Relaxed structures from a DFT study of interstitial H near the interface of orthorhombic HfO2(100) on amorphous Al2O3

They can include metastable forms and reference structures, such as a clean host or a free molecule. Learned potentials proposed many of the starting structures, and made any amorphous part.

A periodic cell (Al54HHf50O181, net moment 1 μB), relaxed in r2SCAN:
286
Lattice="11.2608 0 0 0.0512 11.2991 0 0 0 24.4026" pbc="T T T"
O 7.09 3.961 0.041
O 6.175 1.595 0.094
O 3.613 8.164 0.114
O 7.467 8.705 0.136
O 4.499 10.741 0.1
O 1.39 3.42 0.172
O 4.669 4.477 0.238
O 8.585 6.117 0.166
O 10.052 10.068 0.372
O 8.957 2.189 0.508
O 11.087 6.477 0.535
O 1.825 10.969 0.541
Hf 6.409 11.062 0.948
Hf 1.9 1.677 1.137
Hf 8.825 4.252 1.145
Hf 4.129 6.38 1.06
Hf 11.059 8.351 1.225
Hf 1.065 5.079 1.423
Hf 5.519 3.034 1.463
Hf 7.518 7.205 1.512
Hf 3.252 9.703 1.469
Hf 9.842 0.631 1.555
O 3.766 1.805 1.823
O 8.155 10.9 1.975
O 10.596 4.033 2.083
O 1.548 8.548 2.07
O 5.904 6.147 2.231
O 9.428 7.905 2.408
O 0.435 1.145 2.497
O 2.807 5.623 2.522
O 5.099 10.173 2.464
O 7.301 3.403 2.554
O 6.052 1.202 2.679
O 3.866 7.959 2.723
O 1.629 3.382 2.767
O 8.34 5.65 2.789
O 10.566 10.216 2.832
O 0.402 6.347 3.137
O 7.097 8.505 3.134
O 2.663 10.87 3.149
O 9.376 1.748 3.236
O 4.882 3.917 3.238
Hf 4.345 0.633 3.713
Hf 8.797 9.62 3.7
Hf 11.112 2.883 3.774
Hf 2.123 7.396 3.782
Hf 6.582 5.103 3.856
Hf 7.529 1.828 4.074
Hf 3.062 4.067 4.107
Hf 9.853 6.332 4.077
Hf 5.321 8.61 4.093
Hf 0.816 10.848 4.1
O 3.158 1.997 4.62
O 0.948 8.804 4.65
O 7.689 11.052 4.624
O 9.953 4.296 4.676
O 5.434 6.561 4.71
O 0.145 1.282 5.125
O 2.403 5.808 5.123
O 9.18 8.069 5.078
O 4.675 10.353 5.108
O 6.902 3.525 5.187
O 5.766 1.29 5.332
O 1.293 3.534 5.384
O 8.059 5.797 5.38
O 3.546 8.078 5.365
O 10.32 10.319 5.399
O 8.777 2.009 5.844
O 11.064 6.535 5.825
O 6.579 8.803 5.829
O 2.07 11.035 5.844
O 4.298 4.267 5.851
Hf 1.941 1.777 6.384
Hf 8.7 4.059 6.412
Hf 4.211 6.324 6.402
Hf 10.958 8.589 6.385
Hf 6.48 10.856 6.372
Hf 9.935 0.6 6.716
Hf 5.452 2.845 6.733
Hf 0.956 5.115 6.72
Hf 7.727 7.376 6.722
Hf 3.246 9.646 6.73
O 3.758 1.663 7.28
O 10.521 3.945 7.309
O 6.05 6.199 7.279
O 1.526 8.523 7.281
O 8.283 10.734 7.285
O 0.48 1.085 7.727
O 2.725 5.63 7.702
O 9.498 7.906 7.749
O 7.219 3.388 7.774
O 5.047 10.138 7.777
O 6.122 1.12 7.976
O 1.604 3.353 8.021
O 8.428 5.618 8.002
O 3.893 7.893 7.977
O 10.622 10.139 7.999
O 0.382 6.266 8.444
O 9.385 1.699 8.475
O 4.869 3.94 8.478
O 7.157 8.446 8.477
O 2.696 10.711 8.507
Hf 4.384 0.54 9.02
Hf 11.075 2.811 9.011
Hf 6.601 5.084 9.019
Hf 2.114 7.347 8.984
Hf 8.825 9.667 9.046
Hf 0.829 10.755 9.289
Hf 7.55 1.855 9.395
Hf 3.077 3.978 9.361
Hf 9.859 6.353 9.356
Hf 5.36 8.509 9.38
O 5.348 6.468 9.84
O 3.174 1.913 9.893
O 0.922 8.742 9.907
O 7.677 11.076 9.939
O 10.226 4.372 10.055
O 2.389 5.709 10.218
O 0.17 1.172 10.304
O 9.232 8.072 10.402
O 6.677 3.512 10.476
O 4.718 10.256 10.48
O 8.033 5.782 10.57
O 3.497 8.006 10.639
O 10.266 10.361 10.607
O 5.685 1.26 10.66
O 1.331 3.419 10.705
O 6.716 8.817 11.03
O 8.786 1.919 11.157
O 4.224 4.218 11.229
O 11.05 6.611 11.211
O 2.088 10.855 11.179
Hf 8.564 3.931 11.43
Hf 1.897 1.54 11.496
Hf 4.063 6.235 11.614
Hf 11.015 8.697 11.636
Hf 6.494 10.813 11.665
Hf 0.765 5.003 11.834
Hf 7.821 7.39 11.921
Hf 5.377 2.762 12.121
Hf 3.384 9.501 12.08
Hf 10.001 0.569 12.151
O 5.911 6.703 12.358
O 3.415 1.952 12.715
O 10.312 4.162 12.699
O 2.297 5.922 12.685
O 8.395 10.611 12.66
O 1.494 8.511 12.771
O 0.396 1.648 12.893
O 7.108 3.446 12.958
O 6.133 0.949 13.147
O 9.646 8.064 13.127
O 11.066 10.315 13.101
O 5.196 9.777 13.161
H 9.325 5.327 13.27
O 8.413 5.726 13.255
O 3.811 7.656 13.39
O 1.338 3.878 13.842
O 7.358 8.194 13.817
O 9.394 1.944 13.9
Al 10.919 2.959 13.929
Al 5.602 7.745 13.875
O 2.866 10.419 13.865
Al 2.083 7.138 14.013
Al 8.628 9.476 14.047
Al 2.88 2.904 14.114
O 4.398 3.807 14.08
Al 1.202 9.902 14.174
Al 7.91 2.764 14.341
O 0.29 6.353 14.475
Al 6.382 0.375 14.785
O 5.903 6.064 14.815
Al 10.161 7.387 14.771
Al 7.639 5.767 14.892
Al 4.213 9.944 14.97
Al 4.445 5.142 15.179
O 7.739 10.527 15.225
O 2.737 5.799 15.325
O 1.572 8.41 15.267
Al 0.971 4.938 15.384
O 9.993 9.072 15.394
O 6.969 1.851 15.466
O 2.308 2.18 15.523
O 8.088 4.146 15.459
O 5.243 8.502 15.462
O 10.778 3.836 15.586
O 0.779 10.985 15.603
O 5 0.027 15.762
O 8.914 6.633 15.787
Al 1.637 0.966 16.483
O 3.227 9.943 16.489
Al 10.982 9.982 16.572
Al 9.373 3.96 16.694
O 4.417 4.867 16.935
Al 2.214 8.639 16.92
Al 8.173 10.282 16.921
Al 6.081 8.131 16.978
Al 7.292 2.003 17.163
O 1.157 5.232 17.213
O 9.037 2.318 17.313
O 7.812 8.619 17.323
O 6.636 6.433 17.391
O 9.765 10.876 17.431
Al 2.909 5.663 17.46
Al 4.329 11.004 17.453
O 7.241 0.308 17.713
O 0.446 1.405 17.743
Al 8.538 6.895 17.691
O 3.103 7.385 17.736
O 2.79 0.704 17.819
O 0.734 9.187 17.792
O 6.408 3.212 17.924
Al 5.902 4.851 17.901
O 5.319 9.418 17.888
O 8.994 5.082 18.004
Al 10.049 1.182 18.266
O 10.299 7.181 18.251
Al 0.219 5.873 18.585
O 5.026 0.287 19.009
Al 1.639 1.133 19.143
O 3.108 5.371 19.284
Al 0.052 8.36 19.287
Al 6.876 0.135 19.432
O 1.226 7.026 19.466
Al 4.988 9.261 19.581
O 1.674 2.886 19.717
O 5.823 4.964 19.662
O 7.956 6.822 19.705
Al 3.061 7.263 19.737
O 10.166 2.17 19.787
O 10.828 4.783 19.805
O 4.984 7.512 19.839
O 3.208 9.219 19.818
O 8.777 0.23 19.935
O 0.525 11.184 19.946
Al 9.015 5.154 19.963
O 9.785 8.912 20.128
Al 3.05 3.91 20.225
O 4.434 2.851 20.295
O 8.077 3.729 20.313
Al 6.279 6.48 20.332
O 6.434 10.003 20.336
Al 4.423 1.104 20.436
O 6.786 1.641 20.355
Al 0.101 3.244 20.419
Al 6.242 3.394 20.442
O 2.739 0.597 20.497
Al 8.57 2.015 20.626
Al 10.22 10.59 20.649
Al 2.05 10.251 20.734
O 0.819 8.953 20.967
Al 8.873 7.709 21.14
O 9.267 6.005 21.576
O 3.028 7.185 21.786
O 2.528 4.311 21.924
O 4.991 0.327 21.952
O 7.712 8.714 22.045
O 0.231 2.78 22.12
O 6.384 6.264 22.067
Al 6.318 10.286 22.089
O 6.179 3.525 22.262
O 8.703 2.08 22.396
O 0.468 6.349 22.433
Al 0.285 8.106 22.399
O 2.768 10.107 22.412
O 10.259 10.587 22.398
O 5.274 8.897 22.534
Al 2.132 5.912 22.635
Al 3.575 8.557 22.795
Al 1.806 3.004 22.912
O 9.835 8 22.894
Al 3.649 0.17 23.114
Al 6.553 7.782 23.111
Al 10.019 6.011 23.297
O 2.743 1.629 23.406
Al 7.236 2.493 23.361
Al 10.152 2.485 23.415
Al 6.017 4.981 23.39
Al 8.818 9.587 23.4
O 7.417 10.874 23.378
O 10.004 4.236 23.78
O 0.829 8.928 23.823
Al 0.277 10.675 23.8
O 11.129 1.128 24.226
O 5.886 6.679 24.324
O 2.418 5.844 24.362

A periodic cell (Al54HHf50O181, net moment 1 μB), relaxed in r2SCAN:
286
Lattice="11.2608 0 0 0.0512 11.2991 0 0 0 24.4026" pbc="T T T"
O 7.093 3.961 0.038
O 6.179 1.592 0.092
O 3.613 8.164 0.109
O 7.47 8.7 0.127
O 4.501 10.739 0.094
O 1.394 3.418 0.164
O 4.67 4.474 0.231
O 8.59 6.115 0.16
O 10.053 10.065 0.365
O 8.95 2.184 0.492
O 11.091 6.473 0.533
O 1.825 10.967 0.535
Hf 6.41 11.062 0.942
Hf 1.905 1.675 1.129
Hf 8.83 4.252 1.14
Hf 4.132 6.379 1.052
Hf 11.062 8.348 1.217
Hf 1.071 5.077 1.418
Hf 9.847 0.631 1.546
Hf 5.523 3.036 1.457
Hf 7.523 7.204 1.504
Hf 3.254 9.703 1.463
O 3.768 1.801 1.82
O 8.158 10.903 1.969
O 10.604 4.025 2.071
O 1.549 8.549 2.065
O 5.912 6.142 2.216
O 9.434 7.908 2.407
O 0.441 1.147 2.491
O 7.306 3.404 2.544
O 2.811 5.627 2.519
O 5.1 10.177 2.461
O 6.054 1.204 2.679
O 3.869 7.963 2.713
O 1.637 3.383 2.764
O 8.35 5.652 2.781
O 10.571 10.223 2.824
O 0.408 6.346 3.136
O 7.101 8.506 3.124
O 2.666 10.871 3.149
O 9.384 1.752 3.224
O 4.885 3.918 3.231
Hf 4.346 0.638 3.711
Hf 8.802 9.626 3.69
Hf 11.12 2.886 3.767
Hf 6.585 5.111 3.846
Hf 2.126 7.403 3.776
Hf 7.538 1.829 4.064
Hf 3.069 4.072 4.106
Hf 9.859 6.341 4.075
Hf 5.322 8.621 4.082
Hf 0.819 10.856 4.098
O 3.165 2.002 4.627
O 0.948 8.812 4.645
O 7.692 11.055 4.616
O 9.964 4.304 4.662
O 5.427 6.571 4.685
O 0.153 1.291 5.128
O 2.408 5.817 5.123
O 9.187 8.082 5.08
O 4.676 10.363 5.111
O 6.91 3.528 5.164
O 5.777 1.293 5.336
O 1.3 3.542 5.382
O 8.063 5.807 5.363
O 3.547 8.092 5.351
O 10.318 10.335 5.386
O 8.791 2.012 5.829
O 4.312 4.279 5.842
O 11.065 6.543 5.834
O 6.586 8.816 5.814
O 2.058 11.04 5.857
Hf 1.939 1.789 6.393
Hf 8.712 4.061 6.391
Hf 4.207 6.347 6.383
Hf 10.972 8.613 6.387
Hf 6.491 10.857 6.365
Hf 9.947 0.602 6.718
Hf 5.472 2.857 6.716
Hf 0.965 5.125 6.72
Hf 7.751 7.398 6.7
Hf 3.252 9.655 6.738
O 6.056 6.234 7.23
O 3.761 1.683 7.288
O 10.531 3.958 7.306
O 1.539 8.493 7.272
O 8.289 10.748 7.292
O 7.238 3.397 7.733
O 2.74 5.643 7.709
O 0.46 1.133 7.75
O 9.522 7.913 7.751
O 5.07 10.146 7.781
O 6.12 1.127 7.99
O 1.631 3.365 8.011
O 8.428 5.636 7.964
O 3.905 7.909 7.969
O 10.644 10.168 7.982
O 4.896 3.98 8.448
O 9.356 1.739 8.472
O 0.392 6.221 8.48
O 7.176 8.445 8.467
O 2.72 10.706 8.502
Hf 4.37 0.561 9.017
Hf 11.075 2.826 9.013
Hf 6.59 5.149 8.95
Hf 2.123 7.367 8.984
Hf 8.873 9.651 9.039
Hf 3.111 4.007 9.325
Hf 9.85 6.321 9.345
Hf 7.559 1.797 9.382
Hf 5.378 8.554 9.373
Hf 0.851 10.822 9.36
O 5.335 6.496 9.804
O 3.32 2.027 9.947
O 0.939 8.728 9.911
O 7.699 11.073 9.934
O 9.969 4.282 10.009
O 2.4 5.708 10.249
O 6.913 3.563 10.295
O 11.21 1.21 10.404
O 9.272 8.044 10.398
O 7.975 5.844 10.518
O 4.72 10.299 10.494
O 1.268 3.445 10.633
O 3.512 8.029 10.632
O 10.26 10.329 10.597
O 5.746 1.299 10.669
O 6.724 8.823 11.02
O 8.733 2.018 11.184
O 4.325 4.252 11.212
O 11.064 6.533 11.219
O 2.037 10.809 11.233
Hf 1.835 1.528 11.364
Hf 8.453 4.08 11.541
Hf 4.131 6.275 11.594
Hf 11.034 8.692 11.625
Hf 6.511 10.81 11.676
Hf 0.929 5.046 11.829
Hf 7.862 7.386 11.936
Hf 9.99 0.612 12.11
Hf 5.254 2.692 12.148
Hf 3.391 9.512 12.094
O 5.922 6.745 12.347
O 3.373 1.913 12.678
O 10.366 4.187 12.733
O 2.416 5.907 12.722
O 8.384 10.603 12.652
O 1.494 8.476 12.784
O 0.387 1.647 12.888
O 7.009 3.417 12.937
O 8.389 5.645 13.091
O 9.657 8.046 13.107
O 11.056 10.306 13.078
O 6.106 0.935 13.163
H 9.923 4.945 13.199
O 5.223 9.788 13.186
O 3.829 7.696 13.396
O 1.353 3.877 13.817
O 7.382 8.173 13.836
O 9.381 1.979 13.873
Al 5.62 7.745 13.884
O 2.863 10.397 13.886
Al 10.965 2.891 13.978
Al 2.121 7.145 14.028
Al 8.65 9.471 14.04
Al 2.839 2.834 14.091
O 4.368 3.721 14.102
Al 1.187 9.888 14.16
Al 7.857 2.724 14.309
O 0.309 6.323 14.43
Al 7.666 5.723 14.726
Al 10.165 7.35 14.733
Al 6.368 0.331 14.785
O 5.908 6.022 14.777
Al 4.208 9.916 14.983
Al 4.456 5.094 15.164
O 7.748 10.51 15.22
O 2.755 5.788 15.321
O 1.569 8.389 15.277
O 8.083 4.118 15.392
Al 0.994 4.929 15.373
O 10 9.031 15.378
O 6.955 1.814 15.459
O 2.207 2.148 15.492
O 5.243 8.479 15.474
O 10.789 3.828 15.571
O 0.761 10.952 15.599
O 8.908 6.575 15.715
O 4.991 0.004 15.772
Al 1.618 0.921 16.487
O 3.222 9.926 16.505
Al 9.35 3.948 16.649
Al 10.972 9.942 16.566
O 4.421 4.838 16.925
Al 2.209 8.622 16.928
Al 8.168 10.259 16.916
Al 6.082 8.108 16.984
Al 7.293 1.98 17.149
O 1.168 5.221 17.197
O 9.039 2.301 17.283
O 7.821 8.589 17.296
O 6.624 6.422 17.402
O 9.76 10.848 17.42
Al 2.922 5.649 17.451
Al 4.327 10.989 17.459
Al 8.532 6.86 17.634
O 7.241 0.289 17.708
O 0.436 1.373 17.745
O 3.107 7.37 17.736
O 2.791 0.703 17.811
O 0.73 9.171 17.796
O 6.417 3.196 17.904
Al 5.909 4.833 17.89
O 5.331 9.405 17.892
O 8.98 5.061 17.969
O 10.294 7.16 18.218
Al 10.035 1.161 18.258
Al 0.218 5.857 18.562
O 5.027 0.28 19.006
Al 1.636 1.123 19.14
O 3.109 5.358 19.276
Al 0.043 8.337 19.278
Al 6.874 0.124 19.426
O 1.22 7.007 19.455
Al 4.99 9.244 19.582
O 1.672 2.878 19.708
O 5.82 4.944 19.653
O 7.957 6.801 19.7
Al 3.059 7.249 19.73
O 10.163 2.163 19.772
O 10.819 4.773 19.78
O 4.982 7.497 19.84
O 3.208 9.207 19.812
O 8.784 0.221 19.916
Al 9.009 5.149 19.946
O 0.527 11.172 19.95
O 9.782 8.896 20.117
Al 3.051 3.899 20.218
O 6.79 1.63 20.349
O 4.434 2.84 20.296
O 8.076 3.721 20.303
Al 6.28 6.46 20.319
O 6.435 9.995 20.334
Al 4.421 1.093 20.432
Al 0.096 3.238 20.404
Al 6.244 3.382 20.445
O 2.738 0.586 20.49
Al 8.572 2.009 20.616
Al 10.221 10.575 20.64
Al 2.047 10.238 20.727
O 0.817 8.937 20.957
Al 8.869 7.693 21.13
O 9.273 5.992 21.567
O 3.027 7.177 21.78
O 4.989 0.319 21.948
O 2.53 4.304 21.917
O 7.714 8.704 22.037
O 0.231 2.778 22.108
O 6.385 6.253 22.057
Al 6.316 10.282 22.085
O 6.187 3.513 22.262
O 8.709 2.072 22.384
O 0.47 6.339 22.43
Al 0.286 8.097 22.393
O 2.766 10.099 22.405
O 10.256 10.576 22.389
O 5.273 8.89 22.527
Al 2.134 5.904 22.63
Al 3.575 8.55 22.787
Al 1.805 2.998 22.903
O 9.836 7.99 22.889
Al 3.646 0.163 23.107
Al 6.553 7.773 23.099
Al 10.021 6.004 23.288
O 2.741 1.623 23.399
Al 7.253 2.487 23.367
Al 10.155 2.482 23.403
Al 6.019 4.973 23.383
Al 8.818 9.578 23.392
O 7.417 10.869 23.372
O 10.005 4.231 23.773
O 0.829 8.924 23.815
Al 0.276 10.67 23.79
O 11.129 1.125 24.217
O 5.886 6.675 24.313
O 2.422 5.84 24.357

A periodic cell (Al54HHf50O181, charge -1), relaxed in r2SCAN:
286
Lattice="11.2608 0 0 0.0512 11.2991 0 0 0 24.4026" pbc="T T T"
O 7.084 3.95 0.038
O 6.165 1.588 0.09
O 3.608 8.152 0.117
O 7.484 8.673 0.122
O 4.492 10.731 0.097
O 1.381 3.406 0.158
O 4.663 4.466 0.232
O 8.583 6.098 0.16
O 10.051 10.048 0.373
O 8.942 2.173 0.5
O 11.082 6.458 0.528
O 1.817 10.957 0.538
Hf 6.397 11.063 0.952
Hf 1.894 1.666 1.132
Hf 8.82 4.238 1.145
Hf 4.124 6.371 1.061
Hf 11.055 8.329 1.224
Hf 1.064 5.064 1.422
Hf 5.511 3.028 1.464
Hf 7.516 7.19 1.509
Hf 3.247 9.695 1.469
Hf 9.838 0.618 1.554
O 3.76 1.794 1.812
O 8.146 10.89 1.967
O 10.596 4.016 2.068
O 1.54 8.545 2.068
O 5.899 6.134 2.22
O 9.421 7.895 2.406
O 0.431 1.138 2.49
O 7.293 3.395 2.548
O 2.802 5.618 2.523
O 5.092 10.168 2.462
O 6.044 1.195 2.679
O 3.856 7.956 2.721
O 1.629 3.375 2.763
O 8.334 5.639 2.777
O 10.552 10.215 2.835
O 0.395 6.345 3.125
O 7.086 8.494 3.123
O 2.656 10.864 3.147
O 9.371 1.744 3.225
O 4.872 3.908 3.234
Hf 4.339 0.621 3.72
Hf 8.785 9.615 3.701
Hf 11.11 2.878 3.773
Hf 2.114 7.394 3.784
Hf 6.567 5.106 3.858
Hf 7.528 1.824 4.075
Hf 3.058 4.066 4.117
Hf 9.843 6.334 4.072
Hf 5.313 8.603 4.099
Hf 0.809 10.84 4.105
O 3.155 1.99 4.617
O 0.934 8.798 4.645
O 7.684 11.048 4.619
O 9.947 4.298 4.653
O 5.395 6.554 4.691
O 0.139 1.279 5.115
O 2.388 5.81 5.124
O 9.17 8.069 5.075
O 4.662 10.348 5.109
O 6.895 3.522 5.175
O 5.767 1.278 5.334
O 1.293 3.53 5.377
O 8.041 5.804 5.351
O 3.531 8.082 5.366
O 10.31 10.319 5.399
O 8.772 2.007 5.829
O 11.045 6.533 5.82
O 6.576 8.803 5.813
O 2.051 11.027 5.848
O 4.294 4.265 5.854
Hf 1.937 1.776 6.386
Hf 8.697 4.074 6.404
Hf 4.174 6.338 6.412
Hf 10.945 8.588 6.399
Hf 6.473 10.842 6.38
Hf 9.922 0.602 6.709
Hf 5.462 2.835 6.727
Hf 0.934 5.117 6.729
Hf 7.742 7.379 6.724
Hf 3.225 9.632 6.758
O 6.026 6.23 7.239
O 3.761 1.659 7.27
O 10.527 3.913 7.266
O 1.501 8.501 7.288
O 8.275 10.741 7.289
O 0.456 1.109 7.714
O 2.705 5.624 7.708
O 7.236 3.381 7.751
O 9.487 7.932 7.754
O 5.037 10.137 7.779
O 8.424 5.63 7.945
O 6.129 1.117 7.995
O 1.605 3.346 8.017
O 3.837 7.908 8.002
O 10.614 10.16 7.995
O 9.373 1.719 8.475
O 4.867 3.9 8.466
O 0.338 6.215 8.458
O 7.145 8.458 8.456
O 2.691 10.756 8.493
Hf 4.383 0.55 9.022
Hf 11.062 2.828 9.015
Hf 6.551 5.105 8.957
Hf 2.044 7.325 9.053
Hf 8.831 9.65 9.055
Hf 3.082 3.974 9.345
Hf 0.823 10.808 9.274
Hf 7.58 1.834 9.425
Hf 5.36 8.499 9.399
Hf 9.809 6.299 9.459
O 5.243 6.467 9.772
O 3.174 1.929 9.9
O 9.952 4.28 9.926
O 0.965 8.852 9.874
O 7.696 11.1 9.945
O 2.475 5.681 10.234
O 0.188 1.211 10.299
O 6.931 3.54 10.366
O 7.739 5.88 10.41
O 9.305 8.087 10.415
O 4.729 10.272 10.483
O 10.271 10.404 10.591
O 5.713 1.295 10.658
O 1.292 3.475 10.692
O 3.477 8.02 10.673
O 0.193 6.725 11.049
O 6.767 8.822 10.998
O 8.85 2.026 11.151
O 4.339 4.206 11.201
O 2.102 10.895 11.194
H 9.54 5.997 11.433
Hf 1.89 1.568 11.505
Hf 8.601 4.252 11.611
Hf 4.117 6.241 11.6
Hf 11.064 8.741 11.61
Hf 6.517 10.782 11.662
Hf 0.857 5.066 11.883
Hf 7.923 7.314 11.933
Hf 9.978 0.636 12.131
Hf 5.388 2.734 12.131
Hf 3.394 9.518 12.093
O 5.885 6.796 12.326
O 10.436 4.128 12.627
O 3.436 1.969 12.708
O 8.416 10.636 12.654
O 2.418 5.889 12.751
O 1.518 8.53 12.785
O 0.416 1.635 12.91
O 7.112 3.39 12.935
O 8.204 5.659 13.145
O 9.71 8.025 13.089
O 11.066 10.323 13.094
O 6.125 0.918 13.151
O 5.222 9.777 13.163
O 3.815 7.727 13.442
O 7.405 8.221 13.795
O 9.414 1.96 13.904
Al 10.941 2.976 13.908
O 1.395 3.852 13.896
Al 5.637 7.789 13.853
O 2.876 10.44 13.881
Al 2.129 7.158 14.028
Al 8.68 9.478 14.024
Al 2.929 2.881 14.143
O 4.437 3.792 14.107
Al 1.206 9.905 14.161
Al 7.909 2.739 14.332
O 0.346 6.341 14.43
Al 10.169 7.324 14.71
Al 6.399 0.339 14.779
Al 7.636 5.733 14.784
O 5.901 6.097 14.812
Al 4.225 9.926 14.966
Al 4.471 5.152 15.177
O 7.788 10.527 15.22
O 1.574 8.41 15.279
O 8.05 4.128 15.439
Al 0.994 4.938 15.379
O 2.766 5.808 15.365
O 10.014 9.02 15.377
O 6.976 1.819 15.461
O 2.403 2.103 15.534
O 5.299 8.526 15.461
O 10.779 3.862 15.564
O 0.784 10.961 15.611
O 8.921 6.575 15.732
O 5.026 0 15.773
Al 1.683 0.914 16.478
O 3.249 9.915 16.492
Al 9.356 3.986 16.641
Al 10.997 9.928 16.557
O 4.447 4.855 16.936
Al 2.225 8.622 16.925
Al 8.204 10.274 16.914
Al 6.116 8.121 16.965
Al 7.307 1.987 17.152
O 1.17 5.209 17.21
O 9.057 2.326 17.252
O 7.85 8.605 17.307
Al 2.928 5.647 17.441
O 6.649 6.433 17.406
O 9.803 10.867 17.426
Al 4.356 10.972 17.453
Al 8.55 6.868 17.646
O 7.288 0.297 17.729
O 0.497 1.418 17.72
O 2.805 0.646 17.836
O 3.102 7.367 17.752
O 0.743 9.159 17.8
O 6.431 3.192 17.926
Al 5.933 4.837 17.892
O 5.343 9.387 17.899
O 8.975 5.065 17.987
Al 10.098 1.213 18.165
O 10.308 7.147 18.236
Al 0.227 5.838 18.579
O 5.05 0.283 18.992
Al 1.66 1.102 19.144
O 3.109 5.341 19.276
Al 0.058 8.327 19.287
Al 6.885 0.101 19.443
O 1.221 6.986 19.479
Al 4.985 9.216 19.583
O 10.148 2.099 19.745
O 1.669 2.851 19.724
O 5.84 4.943 19.655
O 7.96 6.803 19.71
Al 3.059 7.229 19.736
O 10.817 4.733 19.777
O 3.209 9.19 19.818
Al 9.008 5.131 19.949
O 4.976 7.475 19.852
O 0.538 11.163 19.949
O 8.72 0.162 20.038
O 9.797 8.883 20.124
Al 3.043 3.885 20.221
O 4.433 2.836 20.293
O 8.091 3.691 20.306
Al 6.287 6.457 20.328
O 6.407 9.975 20.342
Al 4.449 1.086 20.428
O 6.765 1.621 20.354
Al 0.077 3.189 20.393
Al 6.247 3.375 20.435
O 2.762 0.57 20.499
Al 8.557 1.962 20.623
Al 10.219 10.569 20.647
Al 2.056 10.227 20.732
O 0.829 8.926 20.965
Al 8.876 7.685 21.133
O 9.278 5.979 21.565
O 3.032 7.159 21.792
O 2.517 4.288 21.92
O 4.997 0.312 21.956
O 7.717 8.699 22.036
O 0.21 2.748 22.101
O 6.395 6.245 22.065
Al 6.319 10.268 22.092
O 6.181 3.513 22.256
O 8.696 2.059 22.392
O 0.468 6.33 22.432
Al 0.286 8.088 22.398
O 2.772 10.084 22.41
O 10.276 10.558 22.398
O 5.277 8.877 22.543
Al 2.131 5.889 22.636
Al 3.579 8.536 22.796
Al 1.786 2.979 22.897
O 9.835 7.976 22.888
Al 3.646 0.155 23.104
Al 6.561 7.762 23.106
Al 10.018 5.989 23.291
O 2.728 1.609 23.394
Al 7.235 2.482 23.362
Al 10.14 2.466 23.411
Al 6.013 4.968 23.387
Al 8.819 9.566 23.398
O 7.414 10.853 23.386
O 9.998 4.215 23.772
O 0.828 8.907 23.825
Al 0.276 10.655 23.802
O 11.118 1.112 24.223
O 5.878 6.666 24.316
O 2.416 5.829 24.363
